Calculated properties

Calculations on WMoO6 in No. 123 with DFT (PBEsol) (remark: doubtful) yield an electronic DOS in a window of about ±0.2 eV centered on the Fermi energy of 0.094 states/eV per atom. With DFT (PBEsol), we obtain for Sc4AlInN6 in No. 6 a lattice parameter along the a axis of 5.417 Å, a lattice constant b of 3.150 Å, a c lattice constant of 7.699 Å, a density of 5.127 g/cc, a mean nearest-neighbour (NN) spacing of 2.185 Å and a conventional unit cell angle β of 90.53 °. Calculations on SrGaGeH in No. 156 with DFT (r2SCAN) (remark: without LO-TO splitting) yield a highest-frequency Γ mode without LO–TO splitting of 1189 cm⁻¹. Calculations on cubic perovskite lead titanium oxide with PBE0 yield a calculated energy gap of 3.50 eV. Calculations on Na3LiZn2S4 in Imm2 (+2.4% uniaxial strain along [100], other dimensions held) with DFT (PBE) (remark: doubtful) yield a hole effective mass (harmonic mean over directions) of 0.698 m₀. Calculations on Pd2GeSi in No. 31 (+2% uniaxial strain parallel to [010]) with DFT (PBE) yield a longest Si–neighbour distance in the first coordination sphere of 2.926 Å and an average transverse strain of -0.743 %. With PBE0, we obtain for Cu2Sc2S3Se in C2 (-1% uniaxial strain along [100]) a calculated energy gap of 2.87 eV. With DFT (PBEsol), we obtain for ZnLu2O4 in I4/mmm (on the lattice of ZnLa2O4) a calculated direct gap E_g,dir of 2.511 eV. With PBE+U, we obtain for InFe3Ga2O9 in No. 63 a ΔH_f of -1.87 eV atom⁻¹. Calculations on MoP (molybdenum phosphide) in No. 194 (initially NiAs-type) with PET-OMat-S (machine-learned potential) yield a ΔH_f of -0.59 eV atom⁻¹. Calculations on LaYO3 in Cm with DFT (r2SCAN) yield a minimum nearest-neighbour distance for Y of 2.228 Å. With DFT (PBE), we obtain for Pb5Zr3Hf2O15 in No. 160 (at the lattice parameters of Pb5Zr3Ti2O15) a mean nearest-neighbour (NN) spacing of 2.111 Å and a mean first-shell distance ⟨R⟩ for the Hf site of 2.051 Å.